First-principles data

When a chlorine-on-selenium substitution (next to 3 Sb) in SbVSe₄ (P6̄m2) (25% Cl-doped) is calculated with PBE+D3(BJ), the D(E) averaged from about 0.4 eV below to about 0.4 eV above E_F is 0.333 states/eV per atom, the spin polarization around the Fermi energy is -6.93 %, the net magnetic moment of the simulation cell (spin only) is 0.968 μ_B and the highest spin moment of any atom is 1.025 μ_B.

When a bismuth-on-tin substitution in SnMoSe₄ (P6̄m2) (1 out of 4) is calculated with DFT (LDA), the D(E) averaged from about 0.4 eV below to about 0.4 eV above E_F is 0.362 states/eV per atom.

We ran HSE06@PBE on a 2D sheet of 2H-WTe₂ (P6₃/mmc) (1L) and found that its CBM depth below vacuum is 3.20 eV.

When the (010) Ta₂NbCN₂ surface (Amm2) (9.1 Å thick layer) is calculated with BLYP (remark: doubtful: it includes the strain energy of another functional's geometry), the surface energy is 2.84 J/m².

We ran DFT-PBEsol on BaSrHgBi₂ (Ima2) and found that its volume is 36.7 Å^3/atom.

We ran DFT-r2SCAN on the (100) ordered CdS₀.₅Se₀.₅ surface (P4/nmm) (4.0 Å thick layer) and found that its CBM depth below vacuum is 4.17 eV.

We ran DFT-PBEsol on the (010) surface of ZrGa2 (Cmmm) (19.5 Å film) and found that its D(E) averaged from about 0.2 eV below to about 0.2 eV above E_F is 0.371 states/eV per atom.

When Ga₃AsP₂ (Cmc2₁) is calculated with MACE-MPA-0+D3(BJ) (machine-learned potential), the ΔH_f is -0.38 eV atom⁻¹.

When the (110) HfNbCN surface (P4/mmm) (9.0 Å thick layer) is calculated with DFT-PBE, the surface energy is 1.44 J/m².

We ran DFT-PBE on TiFeS₂ (P3̄m1) and found that its calculated VBM–CBM gap is 0.00 eV.

When the (11-20) surface of FeCoNi (P3m1) (3.7 Å film) is calculated with DFT-PBEsol, the work function is 4.46 eV.

When an aluminum-on-gallium substitution (site 1 of 2) in ordered In₀.₂₅Ga₀.₇₅As (Amm2) (1 out of 12) is calculated with PBE0, the calculated maximum bandgap in the neighbourhood of the Fermi energy is 1.485 eV and the calculated energy separation between the highest filled and lowest empty states is 1.485 eV. In experiments on In0.25Ga0.75As (alloy, F-43m), the band gap is 1.18 eV (film, strained on GaAs, optical measurement).